{"formula": "Mg6Ag2Ga", "sg": "P-3m1", "case": "neutral Ag vacancy, 36-atom cell, from the pure elements", "xc": "DFT-r2SCAN", "formation energy E_f [eV]": 0.89}
{"formula": "trigonal In4Al2As5Sb", "sg": "P3m1, No. 156", "case": "neutral antisite In on the As sublattice (site 1 of 5), 36-atom cell, chemical potentials of the pure elements", "xc": "rMS-RPBEl", "remark": "doubtful: it includes the strain energy of another functional's geometry", "formation energy E_f [eV]": 2.62}
{"formula": "tetragonal Zr4AlAs", "sg": "P4/mcc, No. 124", "case": "neutral As monovacancy, 24-atom cell, chemical potentials of the pure elements", "xc": "DFT-r2SCAN", "formation energy E_f [eV]": 3.50}
{"formula": "Sc3Pt2Ag3", "sg": "P31m", "case": "neutral Ag-on-Pt antisite, 24-atom cell, from the pure elements", "xc": "PET-OMAD-S (machine-learned potential)", "formation energy E_f [eV]": 1.83}
{"formula": "triclinic Cs2Se2O5", "sg": "P1, No. 1", "case": "neutral Cs monovacancy (7-fold site), 27-atom cell, chemical potentials of the pure elements", "xc": "DFT-r2SCAN", "remark": "doubtful: it includes the strain energy of another functional's geometry", "formation energy E_f [eV]": 5.07}
{"formula": "CaY3Pt8", "sg": "P3m1", "case": "neutral Y vacancy (next to 12 Pt and 4 Y), 36-atom cell, from the pure elements", "xc": "DFT-HSE06", "remark": "doubtful: it includes the strain energy of another functional's geometry", "formation energy E_f [eV]": 2.47}
{"formula": "trigonal La3Pd2CuIn3", "sg": "P31m, No. 157", "case": "neutral antisite Cu on the In sublattice, 27-atom cell, chemical potentials of the pure elements", "xc": "DFT-r2SCAN", "formation energy E_f [eV]": 1.36}
{"formula": "tetragonal Y2PtNiC", "sg": "P4/mmm, No. 123", "case": "neutral Pt monovacancy, 30-atom cell, chemical potentials of the pure elements", "xc": "DFT-r2SCAN", "formation energy E_f [eV]": 2.23}
{"formula": "monoclinic Pb4Sn3S5Se2", "sg": "Cm, No. 8", "case": "neutral antisite Pb on the Sn sublattice (site 3 of 3), 42-atom cell, chemical potentials of the pure elements", "xc": "PET-MAD-S 1.6 (machine-learned potential)", "formation energy E_f [eV]": -0.61}
{"formula": "trigonal TiSn3S6Se2", "sg": "P3m1, No. 156", "case": "neutral Li at an interstitial site, 36-atom cell, chemical potentials of the pure elements", "xc": "r²SCAN+D3(BJ)-ATM", "remark": "doubtful", "formation energy E_f [eV]": -2.13}
{"formula": "monoclinic ordered In0.4Ga0.6P0.2As0.8", "sg": "Cm, No. 8", "case": "neutral Ga monovacancy (next to 2 As and 2 P), 30-atom cell, chemical potentials of the pure elements", "xc": "DFT-HSE06", "remark": "doubtful: it includes the strain energy of another functional's geometry", "formation energy E_f [eV]": 4.59}
{"formula": "tetragonal vanadium disilicide", "sg": "I4/mmm, No. 139", "case": "neutral Si monovacancy, supercell of 27 atoms, under vanadium-rich conditions", "xc": "SevenNet-0 (machine-learned potential)", "formation energy E_f [eV]": 0.59}
{"formula": "orthorhombic Ta4Mo3Ir", "sg": "Pmmm, No. 47", "case": "neutral Mo monovacancy (8-fold site), 32-atom cell, chemical potentials of the pure elements", "xc": "DFT-r2SCAN", "formation energy E_f [eV]": 3.40}
{"formula": "orthorhombic BaCaZnS3", "sg": "Cmcm, No. 63", "case": "neutral Ca monovacancy, 36-atom cell, chemical potentials of the pure elements", "xc": "DFT-HSE06", "remark": "doubtful: it includes the strain energy of another functional's geometry", "formation energy E_f [eV]": 8.18}
{"formula": "monoclinic ordered Ga0.5Al0.5As0.75Sb0.25", "sg": "Cm, No. 8", "case": "neutral Ga monovacancy (site 1 of 4), 48-atom cell, chemical potentials of the pure elements", "xc": "DFT-HSE06", "remark": "doubtful: it includes the strain energy of another functional's geometry", "formation energy E_f [eV]": 4.25}
{"formula": "Ge8SSe7", "sg": "Cm", "case": "neutral Cu interstitial, 32-atom cell, from the pure elements", "xc": "DFT (LDA)", "remark": "doubtful: it includes the strain energy of another functional's geometry", "formation energy E_f [eV]": 0.87}
{"formula": "orthorhombic WV2IrO8", "sg": "Imm2, No. 44", "case": "neutral O monovacancy (site 2 of 4), 36-atom cell, chemical potentials of the pure elements", "xc": "DFT-r2SCAN", "formation energy E_f [eV]": 4.33}
{"formula": "rhombohedral Zn7S5SeTe", "sg": "R3m, No. 160", "case": "neutral Zn monovacancy (site 1 of 7), 42-atom cell, chemical potentials of the pure elements", "xc": "DFT-r2SCAN", "formation energy E_f [eV]": 3.59}
{"formula": "Y8GaSb3Te4", "sg": "R-3m", "case": "neutral B interstitial, 32-atom cell, from the pure elements", "xc": "DFT-r2SCAN", "formation energy E_f [eV]": 2.08}
{"formula": "Ta3WMo2N4", "sg": "P4mm", "case": "neutral W-on-Mo antisite (14-fold site), 40-atom cell, from the pure elements", "xc": "MS-PBEl", "remark": "doubtful: it includes the strain energy of another functional's geometry", "formation energy E_f [eV]": 0.37}
{"formula": "monoclinic ordered Hf0.5Zr0.5SSe", "sg": "P2_1/m, No. 11", "case": "neutral Hf monovacancy, 24-atom cell, chemical potentials of the pure elements", "xc": "r²SCAN+D3(BJ)", "formation energy E_f [eV]": 6.79}
{"formula": "rhombohedral Hf2CN", "sg": "R3m, No. 160", "case": "neutral C self-interstitial, 28-atom cell, chemical potentials of the pure elements", "xc": "optB88-vdW", "remark": "doubtful: it includes the strain energy of another functional's geometry", "formation energy E_f [eV]": 1.24}
{"formula": "MnNi6Zn", "sg": "P4/mmm", "case": "neutral Ni vacancy (site 2 of 2), 32-atom cell, from the pure elements", "xc": "DFT-r2SCAN", "formation energy E_f [eV]": 1.72}
{"formula": "hexagonal tungsten tetraboride", "sg": "P6_3/mmc, No. 194", "case": "neutral W monovacancy, supercell of 40 atoms, under tungsten-rich conditions", "xc": "DFT-HSE06", "remark": "doubtful: it includes the strain energy of another functional's geometry", "formation energy E_f [eV]": 6.64}
{"formula": "Ga4Al2PAs5", "sg": "P1", "case": "neutral P interstitial, 24-atom cell, from the pure elements", "xc": "r²SCAN+rVV10", "remark": "doubtful: it includes the strain energy of another functional's geometry", "formation energy E_f [eV]": 3.19}
{"formula": "hexagonal Sc2Zn3Al", "sg": "P6_3/mmc, No. 194", "case": "neutral Zn monovacancy, 36-atom cell, chemical potentials of the pure elements", "xc": "MACE-MPA-0 (machine-learned potential)", "formation energy E_f [eV]": 1.46}
{"formula": "PtNiCuAl", "sg": "Pmmm", "case": "neutral H interstitial, 32-atom cell, from the pure elements", "xc": "PET-OMAD-S (machine-learned potential)", "formation energy E_f [eV]": 0.00}
{"formula": "trigonal hexacyanocobaltic acid", "sg": "P-31m, No. 162", "case": "neutral Li at an interstitial site, 32-atom cell, chemical potentials of the pure elements", "xc": "DFT (LDA)", "remark": "doubtful: it includes the strain energy of another functional's geometry", "formation energy E_f [eV]": -0.43}
{"formula": "monoclinic Sc3Bi2Se", "sg": "C2/m, No. 12", "case": "neutral Bi monovacancy (site 2 of 3), 36-atom cell, chemical potentials of the pure elements", "xc": "MACE-MPA-0 (machine-learned potential)", "formation energy E_f [eV]": 2.50}
{"formula": "orthorhombic ordered In0.25Ga0.75P0.75Sb0.25", "sg": "Pmm2, No. 25", "case": "neutral In monovacancy, 32-atom cell, chemical potentials of the pure elements", "xc": "DFT (LDA)", "remark": "doubtful: it includes the strain energy of another functional's geometry", "formation energy E_f [eV]": 1.63}
{"formula": "trigonal Sr2AuIn6", "sg": "P-3, No. 147", "case": "neutral In monovacancy, 27-atom cell, chemical potentials of the pure elements", "xc": "DFT-PBEsol", "formation energy E_f [eV]": 0.90}
{"formula": "monoclinic Pd3Ag2Al", "sg": "C2/m, No. 12", "case": "neutral Ag monovacancy (site 2 of 3), 36-atom cell, chemical potentials of the pure elements", "xc": "TM", "remark": "doubtful: it includes the strain energy of another functional's geometry", "formation energy E_f [eV]": 0.91}